First-principles data

compound & space group & case & theory & depth of the hydrogen interstitial donor level below the conduction band edge, from HSE06 [eV] & defect acceptor ionization energy E$_A$ − E$_V$ calculated with HSE06 [eV] & HSE06 depth of the defect's deepest level from the nearer band edge [eV] & HSE06 defect formation energy of interstitial hydrogen in the +1 charge state (Fermi level at the VBM, H$_2$ gas reservoir) [eV] \\
\hline
molybdenum(VI) oxide & P$\bar{6}$2m & $\mathrm{H_{i}}$ defect & the study of a defect in HSE06 (with r²SCAN's lattice and size correction) & 0.46 & 2.91 & 0.46 & -2.58 \\